Simulation summary

InGaZnO4 in a low-density amorphous state at 4.75 g/cm³, O atom (neighbours Ga at 1.85 Å (which has 4 O), In at 2.20 Å (4 O), In at 2.22 Å (5 O), In at 2.32 Å (4 O); 2.76 Å from the defect) at an O vacancy with one H 3.1 Å away (charge 0; as H on metal; the missing O was bonded to 1 In, 1 Ga and 1 Zn; the metals nearest to the vacant site are In at 1.7 Å, Zn at 2.2 Å, Zn at 3.2 Å, In at 3.4 Å and Ga at 3.4 Å) by HSE06 on r2SCAN geometries (remark: not checked against measurements; a learned potential made the glass; this form is never the stable one in HSE06) -> isotropic ¹⁷O hyperfine coupling -54.6 MHz, principal ¹⁷O hyperfine value (smallest in size) -45.7 MHz, principal ¹⁷O hyperfine value (middle in size) -46.1 MHz, principal ¹⁷O hyperfine value (largest in size) -72.1 MHz